[DD-RSH-CAM] Ba2H3Br (P-3m1): theoretical smallest direct gap = 4.298 eV
[r2SCAN] InScN2 (C2/m), +2.4% [001] uniaxial strain, lateral dimensions fixed: theoretical smallest direct gap = 1.895 eV
[HSE06] ZnMgSeS (P1), (001) plane strained biaxially by +2.4%, remaining dimensions unchanged: theoretical smallest direct gap = 2.774 eV
[evGW0@r²SCAN] CdB2GeO6 (R-3): theoretical smallest direct gap = 6.538 eV